crystal, symmetry, functional, remark, mixing enthalpy with respect to Fm-3m AuAl2 and Fm-3m AuGa2 [meV per atom]
AuAlGa, F-43m, revPBE, doubtful: it includes the strain energy of another functional's geometry, 19.43